Calculated properties

HISS gives the (001) surface of Gd2SCl4 in C2/c (3.4 Å film) a magnetic moment of 2.00 μB per atom.

GGA-PBEsol predicts that Mn6FeCo5 in Immm has a magnetic moment of 1.90 μB per atom.

HSE12s gives Mn2FePtNi4Pd4 in P1 a magnetic moment of 1.43 μB per atom.

WC predicts that RhCo₄Pt₃ in C2/m, No. 12 has a magnetic moment of 1.11 μB per atom.

vdW-DF-cx predicts that a nanosheet of CrAlSe₃ in Cmc2₁, No. 36 (2 monolayers) has a magnetic moment of 0.60 μB per atom.

SCAN+rVV10 predicts that the Mn(111) surface in Pm3̄n, No. 223 (6.6 Å thin film) (remark: doubtful) has a magnetic moment of 0.58 μB per atom.

LDA gives AgCrTe2 in R-3m a magnetic moment of 0.75 μB per atom.

r²SCAN predicts that BaMnWO₆ in P312, No. 149 has a magnetic moment of 0.33 μB per atom.

GGA-PBEsol gives the PuOsB₄(010) surface in Cmmm, No. 65 (14.1 Å thin film) (remark: not the ground state) a magnetic moment of 0.72 μB per atom.

HSE03 predicts that Na₃Li₂RuO₄ in C2, No. 5 has a magnetic moment of 0.30 μB per atom.

v2-sregTM gives the (001) surface of VIr2 in I41/amd (17.3 Å film) a magnetic moment of 0.12 μB per atom.

r²SCAN predicts that the Mn₂Ni₄Zn₃(001) surface in C2/m, No. 12 (22.1 Å thin film) has a magnetic moment of 0.94 μB per atom.

r2SCAN+rVV10 gives the CsVSe₂(001) surface in C2/c, No. 15 (10.6 Å thin film) a magnetic moment of 0.50 μB per atom.

GGA-PBEsol gives a (110)-oriented film of MnAu₈Cu₂ (~8 Å thick, indexed on the ordered crystal's axes) a magnetic moment of 0.39 μB per atom.

HISS predicts that the (11-20) surface of Eu2PI in R-3m (4.3 Å film) has a magnetic moment of 3.50 μB per atom.

HSE predicts that MnPt5 in Cmmm has a magnetic moment of 0.96 μB per atom.